With G0W0 from r2SCAN + r2SCAN relaxation energies, we obtain for an interstitial Mo atom in c-BN (remark: a lower state may be missing; not converged with the cell's size; less sure for a partly filled d or f shell; the host's gap may be too narrow; not checked against measurements) a donor level (+/0) above Ev of 2.67 eV.
With DD-r2SCAN, we obtain for substitutional Se on the N site in β-Si3N4 (in its lowest form at each charge) (remark: a doubtful state; its two charges lie on unlike sites or axes; not checked against measurements) a transition level (+/-) above Ev of 4.47 eV, a rate of change with pressure of ET − EV for the (+1/-1) level of 5 meV/GPa and a pressure coefficient of the energy separation from the (+1/-1) level up to the CBM of 9 meV/GPa.
Calculations on Rh on Mo's site in free-standing monolayer 2H-MoS2 with HSE06 (remark: such values missed their lab check) yield an acceptor ionization energy (0/-) of 1.62 eV, an acceptor level (0/-) below Ec of 0.60 eV and a charge-state transition energy E(0/-1) on the absolute vacuum scale of -4.76 eV.
With HISS, we obtain for substitutional Al on the In site in cubic In2O3 (on the In site with 6 O neighbours at a mean 2.19 Å, net spin 1 μB at charge +1 and 0 μB at charge 0, in a metastable form at charge 0) (remark: this method missed its lab check) a donor level (+/0) above Ev of 1.02 eV and a donor ionization energy (+/0) of 2.52 eV.